DFT results

At the r2SCAN on r2SCAN+rVV10 geometries level, substitutional La_Hf defect at the (010) 180° domain wall of Pca2_1 HfO2 (with the tetragonal pattern reversed and the polar layers in register, which is locally Pbca, at +1% biaxial strain across the polar axis, charge -1, defect at (0, 0, 0) of the non-polar parent's cell, one defect per 53 Å² of wall) (remark: not checked against measurements; uncorrected for its images' field, which can attract the wall) shows a binding energy to the wall (positive if they attract) of 0.094 eV and a size of its energy difference between the two domains of 0.000 eV.